Task: estimate the RPBE result for Cl<sub>2</sub>(ads) on clean Ta(110) (coverage 0.81 per nm², reacted: split into 2 × Cl (on Ta), 1 Cl-Cl bond opened).
Answer: shortest bond from adsorbate Cl to surface Ta 2.61 Å

Task: estimate the r2SCAN+rVV10 result for HCl on θ-TaN(0001), clean Ta-terminated slab (molecular adsorption, coverage 1.12 nm⁻²) (remark: the surface is metastable, as it has a lower form; at best metastable, as a reacted form is lower in r2SCAN+rVV10).
Answer: shortest bond from adsorbate Cl to surface Ta 2.65 Å and largest change in Cl-H bond length on adsorption 0.021 Å